First-principles data

When the neutral Mo vacancy (V_Mo) (site 2 of 3) in TiMo3Te8 (Pmm2) (24 atoms per supercell) is calculated with r2SCAN, the density of states within about 0.4 eV of the Fermi level is 0.664 states/eV per atom. When a N-for-C substitution (N_C) in Nb3SiC (Cmcm) (1 out of 6) is calculated with r2SCAN, the density of states within about 0.4 eV of the Fermi level is 0.427 states/eV per atom. When Zn substituting for Ga in V2RhGa (I4/mmm) (1 in 8) is calculated with HSE12s, the density of states within about 0.4 eV of the Fermi level is 0.382 states/eV per atom. When Ti3TaNb2Ru6 (P-3m1) is calculated with r2SCAN, the density of states within about 0.4 eV of the Fermi level is 1.044 states/eV per atom.